First-principles data

methyl-terminated amorphous SiO2 with residual OH (2.8 Si-CH3 and 1.4 OH per nm²), a model of SiOCH, reaction O-H* + Ru(cymene)(chd) → O-Ru(chd)(cymene·H)* (Ru(cymene)(chd) = (1,3-cyclohexadiene)(p-cymene)ruthenium), slab cell with a surface area of 1.45 nm²; r2SCAN+rVV10 (remark: one patch of a glass that a learned potential made; the slab may have a lower form); d(H–C) of the new bond in the product 1.09 angstrom; d(Ru–O) of the new bond in the product 2.09 angstrom
amorphous InGaZnO4 (cooled at 270 K/ps), In atom (bonded to 5 O at 2.02 to 2.31 Å), defect-free, quenched sample 5; LAK on r2SCAN geometries (remark: such values missed their lab check, which had only other elements; a learned potential made the glass); C_Q (e²qQ/h) of ¹¹⁵In 277 MHz
hydroxylated bixbyite In2O3(111) surface with 3.4 bridging OH groups per nm², Hf atom (in C6H18HfN3; bonded to 3 N, and to 2 O of the surface) of the adsorbed product of the step O-H* + Hf(NMe2)4 → O-Hf(NMe2)3* + HNMe2, 0.56 nm⁻² coverage; r2SCAN on r2SCAN+rVV10 geometries (remark: the product may have lower forms); Bader charge on Hf in the ground state 2.45 e; q_Bader(Hf) with the core hole (hole charge included) 2.48 e; screening electrons gained by the adsorbate with the core hole (Bader count, which overstates charge transfer) 0.30
an isolated pair of neutral C and Mg atoms, lowest electronic state found, the interaction energy over the bare nuclei's repulsion; scalar-relativistic r2SCAN (remark: not checked against measurements); Coulomb screening factor for atoms 0.7 Å apart 0.0516; Coulomb screening factor for atoms 0.8 Å apart 0.0383; Coulomb screening factor for atoms 0.9 Å apart 0.0293; Coulomb screening factor for atoms 1 Å apart 0.0228; Coulomb screening factor for atoms 1.1 Å apart 0.0177; Coulomb screening factor for atoms 1.2 Å apart 0.0131
am-Al2O3 with a surface OH concentration of 7.2 per nm², O atom (bonded to C and Si, and to Al of the surface) of intact adsorbed SiMe3(OEt), 0.90 nm⁻² coverage; HSE06 ΔSCF on r2SCAN+rVV10 geometries (remark: not checked against measurements; one small patch, and a learned potential made the glass; the surface is metastable, as it has a lower form); core-level O 1s binding-energy shift (relative to O bonded to C and Si in gaseous SiMe3(OEt)) 1.09 eV
a-In–Ga–Zn–O with cation ratio In:Ga:Zn = 2:1:2, O atom (bonded to 3 In; 3.69 Å from the defect) at interstitial H (charge -1; as a hydroxyl; nearest metals Zn at 2.5 Å, In at 2.6 Å, Ga at 2.6 Å, Zn at 2.6 Å and Zn at 2.7 Å); r²SCAN (remark: not checked against measurements; a learned potential made the glass; it may ionize in a larger cell; metals trap two of the electrons, and in HSE06 such forms are almost never as stable as charge +1; without the cell's charged background, about 0.2 eV higher per unit of positive charge; with the core hole its sign may differ); initial-state O 1s core-level shift (CLS) from the mean O binding energy in the defect-free film -0.25 eV; initial-state contribution to the O 1s binding energy shift, referenced to the same atom with no defect present -0.18 eV
AlMeCl2 adsorbed on bare cubic TaN(100), distorted, associative (non-dissociative) adsorption at 0.65 nm⁻²; rev-vdW-DF2 (remark: the thin slab distorts; the surface is metastable, as it has a lower form); shortest bond length between an Cl atom of the adsorbate and an Ta atom of the surface 2.62 angstrom
HI on the silicon-terminated IrSi(011) surface, Miller index referred to axes b < a < c; rev-vdW-DF2 (remark: this method missed its lab check on binding energies; some starts fell apart, so it may be short-lived); adsorption free energy in the harmonic approximation at 200 °C and 10 Pa 0.63 eV; adsorption free energy in the harmonic approximation at 300 °C and 10 Pa 0.84 eV; adsorption free energy in the harmonic approximation at 400 °C and 10 Pa 1.06 eV
the aqueous equilibrium [NbOF3(OH)(H2O)]⁻ + HF ⇌ [NbOF4(H2O)]⁻ + H2O; PBE0-D3(BJ)/SMD//B3LYP-D4 with no outer waters (remark: not checked against measurements, and ωB97M-V/SMD's mean absolute error on binding constants is 8.1 log units); log K at 25 °C 8.4
single Ru atom on freestanding monolayer 1H-MoS2 with an O_S substitutional defect in the upper face, relaxed adsorption configuration, approached from below; r2SCAN+rVV10; electrons lost by Ru according to Bader charge analysis 0.43 e; site-projected moment of Ru (Hirshfeld scheme) 1.28 μB; total magnetisation 2 μB; minimum Ru–S distance 2.24 angstrom; minimum Ru–Mo distance 2.69 angstrom
hydroxylated MgO(111), with 13.1 bridging OH per nm², band of the O-H stretch of weakly hydrogen-bonded OH bonded to Hf and three Mg (2 modes per cell) at the reacting site after the step O-H* + HfCl4 → O-HfCl3* + HCl, A_cell = 0.9 nm²; rev-vdW-DF2 (remark: such values missed their lab check in r2SCAN+rVV10; the product may have lower forms); harmonic vibrational frequency (intensity-weighted average) 3552 cm^-1
gaseous GaFBr2; ωB97M-V//r2SCAN+rVV10 (remark: only r2SCAN+rVV10 has a lab check's verdict); dimerisation energy per dimer, negative if bound -1.64 eV